| Compound | Space group | Case | Functional | Remark | Result |
|---|---|---|---|---|---|
| InGaO3 | R-3 | Sn substituting for Ga, 1 in 8 | GGA-PBE | - | a-axis length 5.352 Å; lattice parameter c 14.44 Å; avg. dopant–NN distance (6 neighbors) 2.109 Å; volume change per atom 2.684 % |
| Ge1 Sb2 Te4 | R-3m | - | r²SCAN | - | near-Fermi-level density of states (DOS, window half-width ≈ 0.4 eV) 0.447 states/eV per atom |
| Ti (110) surface | Fm-3m | 5.7 Å thick layer | r²SCAN | - | near-Fermi-level density of states (DOS, window half-width ≈ 0.2 eV) 1.370 states/eV per atom |
| Mo1 W2 (001) surface | Fmmm | 13.4 Å thick layer | LDA | - | E_surf 3.7 J/m^2 |
| Nb4VSe8 | P63/mmc | - | GGA-PBEsol | - | E_f -1.0 eV atom⁻¹ |
| Cu2 H2 Th1 | P6/mmm | V_{H}⁰, 30-atom cell, chemical potentials of the pure elements | r²SCAN | - | defect formation enthalpy ΔH_f 0.4 eV |
| Al1 B2 N3 | - | freestanding sheet | GGA-PBEsol | doubtful: the cell and its end members may not have kept one structure | enthalpy of mixing from the two-dimensional end members BN and AlN of the same structure type 119.7 meV/atom |
| Hf1 Se2 Ta1 Te2 | Pm | freestanding sheet, thickness of 2 layers | PBE+D3(BJ) | - | energy of cleavage 0.6 J/m^2 |
| Al1 B1 N2 | P3m1 | H_{i}⁰, referenced to the elemental phases, 36 atoms per supercell, biaxial ε_∥ = -1% in (0001) | LDA | doubtful: it includes the strain energy of another functional's geometry | defect formation enthalpy ΔH_f 1.7 eV |
| Cu6 Ni1 (100) surface | C2/m | 8.3 Å thick layer | GGA-PBEsol | - | E_surf 1.8 J/m^2 |
| Hf1 S1 Se1 | P3m1 | freestanding sheet, thickness of 2 layers | MS2 | doubtful | E_vac − E_CBM 5.1 eV |
| Hf2 N5 Nb2 Ta1 | Imm2 | - | r²SCAN | - | near-Fermi-level density of states (DOS, window half-width ≈ 0.4 eV) 0.351 states/eV per atom |
| Ga2 In1 P1 Sb2 (11-20) surface | P3m1 | 6.5 Å thick layer | PBE+D3(BJ) | doubtful: it includes the strain energy of another functional's geometry | E_surf 0.6 J/m^2 |
| Li3PS4 | I-42m | - | HSEsol | - | theoretical band gap 3.9 eV |
| Ta2NbVO10 | Pm | - | r²SCAN | - | electron band mass 2.66 m_0 |
| ordered PbS0.6Te0.4 (11-20) surface | R-3m | 8.6 Å thick layer | LDA | - | theoretical E_g (direct) 1.072 eV |